crystal	symmetry	theory	result
tetragonal Pb₄SnSeTe₄	I4/mmm, #139	GGA-PBEsol	lowest optical-branch frequency at the BZ center (negative for an imaginary mode) -74.64 1/cm; absorption edge at α = 10 μm⁻¹ 1.028 eV; reflectivity at 589 nm 70.00 %; n at 589 nm 4.974; optical extinction coefficient at a wavelength of 589 nm 5.536; n at 193 nm 1.363
rutile-type MnF₂	-	GGA-PBEsol	lowest optical-branch frequency at the BZ center (negative for an imaginary mode) 74.03 1/cm